Simulation summary

hybrid DFT (HSE06) predicts that indium-vacancy–hydrogen complex near the interface of an amorphous HfO₂ film on amorphous In₂O₃ (depth in a-In₂O₃ = 3.0 Å, relative to interface 1) (remark: one site in one model; its depth differs with its charge; this method missed its lab check) has an isotropic 17O hyperfine splitting constant of the atom bearing the most spin density, in the +2 charge state of -40.3 MHz.
hybrid DFT (HSE06) predicts that interstitial O near the interface of amorphous Al2O3 on amorphous InGa3Zn2O8 (2.9 Å into the amorphous Al2O3 from interface 2, bonded to 4 Al at charge +2, bonded to 3 Al at charge -2) (remark: one site in one model; this method missed its lab check) has an isotropic 17O hyperfine splitting constant of the atom bearing the most spin density, in the +1 charge state of -49.1 MHz.
hybrid DFT (HSE06) gives a regular Si atom (as a self-trapping site) near the interface of monoclinic HfO2(001) on amorphous SiO2 (at a depth of 0.6 Å in amorphous SiO₂ from interface 1, 4-fold coordinated by O) (remark: one site in one model; the carrier is trapped on other atoms nearby; this method missed its lab check) an isotropic 17O hyperfine splitting constant of the atom bearing the most spin density, in the +1 charge state of -63.8 MHz.
hybrid DFT (HSE06) gives interstitial-type O defect near the boundary of non-crystalline HfO₂ on non-crystalline InGaZnO₄ (on the a-InGaZnO₄ side, 1.4 Å from interface 1, bonds: 1 O at charge +2, 1 Ga and 3 Zn at charge -2) (remark: one site in one model; this method missed its lab check) an isotropic 17O hyperfine splitting constant of the atom bearing the most spin density, in the +1 charge state of -49.1 MHz.
hybrid DFT (HSE06) predicts that the O interstitial near the amorphous Al₂O₃/bixbyite In₂O₃(001) interface (1.9 Å from interface 2 in a-Al₂O₃, coordinated by 2 Al and 1 In in the +2 charge state and by 4 Al in the -2 charge state) (remark: one site in one model; the defect moves or rebonds away from this site; its depth differs with its charge; this method missed its lab check) has an isotropic 17O hyperfine splitting constant of the atom bearing the most spin density, in the -1 charge state of -47.2 MHz.
hybrid DFT (HSE06) predicts that a Ga vacancy with added 3 H near the interface of amorphous SiO2 on amorphous InGaZnO4 (model 2) (depth in a-InGaZnO₄ = 2.4 Å, relative to interface 1) (remark: one site in one model; this method missed its lab check) has an isotropic 17O hyperfine splitting constant of the atom bearing the most spin density, in the +3 charge state of -47.0 MHz.
hybrid DFT (HSE06) gives interstitial O near the interface of HfO₂/SiO₂ on Si(110) (0.7 Å into the amorphous SiO2 from interface 3, the second interface of SiO2 with HfO2, bonded to 1 Hf + 1 O at charge 0, bonded to 3 Hf at charge -2) (remark: one site in one model; this method missed its lab check) an isotropic 17O hyperfine splitting constant of the atom bearing the most spin density, in the -1 charge state of -54.3 MHz.